Calculated properties

Fe$_3$Sn$_2$ (R$\bar{3}$m), +1.5% (0001) biaxial strain | r²SCAN | near-Fermi-level density of states (DOS, window half-width ≈ 0.2 eV): 0.478 states/eV per atom | spin polarization P close to the Fermi level: -20.32 % | highest spin magnetic moment among all atomic sites: 2.503 μ_B; vs lab value: unstrained Fe3Sn2 (rhombohedral, R-3m): ordered moment = 2.02 μB (for Fe, 4.2 K)
rock-salt YS | HSE06 | near-Fermi-level density of states (DOS, window half-width ≈ 0.2 eV): 0.379 states/eV per atom | average Fermi velocity: 10.46 10⁵ m/s
Ca3Zn3Hg (Imm2) | SOGGA11 | near-Fermi-level density of states (DOS, window half-width ≈ 0.2 eV): 0.731 states/eV per atom
InPd6Te (P4/mmm), +2% uniaxial strain along [110] | r²SCAN | near-Fermi-level density of states (DOS, window half-width ≈ 0.2 eV): 0.449 states/eV per atom | energy difference ΔE with respect to the unstrained lattice: 2.303 meV/atom | applied uniaxial stress (σ > 0 for tension): 2.151 GPa
InRhCo$_2$C (P4/mmm), in the unit cell of MgRhCo$_2$C | PBEsol+SOC | near-Fermi-level density of states (DOS, window half-width ≈ 0.2 eV): 0.459 states/eV per atom | highest spin magnetic moment among all atomic sites: 0.000 μ_B
Sc2ZnAl (P4/mmm) | GAM | near-Fermi-level density of states (DOS, window half-width ≈ 0.2 eV): 0.618 states/eV per atom | average Fermi velocity: 3.459 10⁵ m/s | G$_{Hill}$: 56.64 GPa | isotropic Young's modulus in the Voigt–Reuss–Hill (VRH) scheme: 139.0 GPa | Poisson's ratio (Hill): 0.227 | longitudinal sound velocity v$_l$ (polycrystalline): 6.338 km/s
Cr3Si-type Mo$_3$Pt, +2% (001) biaxial strain | PBEsol | near-Fermi-level density of states (DOS, window half-width ≈ 0.2 eV): 1.061 states/eV per atom | energy difference ΔE with respect to the unstrained lattice: 20.12 meV/atom | average in-plane normal stress (+ tensile, − compressive): 10.46 GPa
MnCo$_2$B$_4$ (Immm) | r2SCAN+rVV10 | near-Fermi-level density of states (DOS, window half-width ≈ 0.2 eV): 0.388 states/eV per atom | spin polarization P close to the Fermi level: 13.79 % | highest spin magnetic moment among all atomic sites: 2.120 μ_B | orbital magnetic moment of the most magnetic element: -0.013 μ_B
TiMoN2 (R-3m) | LDA | near-Fermi-level density of states (DOS, window half-width ≈ 0.2 eV): 0.562 states/eV per atom | average Fermi velocity: 5.233 10⁵ m/s
Zr$_3$C (P6$_3$22) | r²SCAN (remark: doubtful: the average over energy may be far from the value at the Fermi level itself, and can even change the other way) | near-Fermi-level density of states (DOS, window half-width ≈ 0.2 eV): 0.833 states/eV per atom
Au$_3$CuIn$_2$ (P3m1) | optB86b-vdW | near-Fermi-level density of states (DOS, window half-width ≈ 0.2 eV): 0.330 states/eV per atom
La2Pt2Pd4B (I4/mmm), +2% biaxial strain in the (001) plane | TPSS | near-Fermi-level density of states (DOS, window half-width ≈ 0.2 eV): 0.497 states/eV per atom